{"formula": "reaction AlH(acac)* → Al(acac)* + H* on Co(0001)", "case": "acac: acetylacetonate", "xc": "rev-vdW-DF2", "remark": "this method puts whole depositions too far uphill", "reaction energy (each species adsorbed separately) [eV]": -0.11}
{"formula": "clean (0001) surface of ruthenium", "case": "C atom (in C5H5Ru; bonded to H, 2 C and Ru; one of 5 alike) of the adsorbed product of the step RuCp2 → Ru(C5H5)* + C5H5*, coverage 0.99 per nm²", "xc": "RPBE ΔSCF on r2SCAN+rVV10 geometries", "remark": "its lab check passed, but had no case like this; the product may have lower forms", "core-level C 1s binding energy (from the Fermi level, calibrated to one measured line) [eV]": 284.51}
{"formula": "amorphous InGaZnO4", "case": "In atom (bonded to 5 O at 2.05 to 2.27 Å), defect-free, quenched sample 6", "xc": "r2SCAN with semicore states", "remark": "such values missed their lab check, which had only other elements; a learned potential made the glass; the sign means little, as η is near 1", "quadrupole coupling C_Q of ¹¹⁵In [MHz]": 241}
{"formula": "vacuum-separated Hf0.5Zr0.5O2 (111) slab containing 4 cation planes and constructed from the non-centrosymmetric orthorhombic structure (space group Pca2_1)", "case": "polar axis c, Hf and Zr in alternate planes, 1×2 cell, with 1 × (O²⁻ added on the positive face and O²⁻ taken off on the negative face) per 91 Å² cell", "xc": "LDA on r2SCAN+rVV10 geometries", "remark": "not checked against measurements", "surface energy (mean of both faces) [J/m2]": 1.54, "energy relative to the bulk monoclinic (P21/c) phase [meV per cation]": 588.0, "energy of the crystal that it was cut from relative to the bulk monoclinic (P21/c) phase [meV per cation]": 43.3, "energy change from the bare film (per pair of charges put on the faces, negative if favorable) [eV]": -0.280, "vacuum level at the polarization's positive face minus that at its negative face [eV]": 0.15}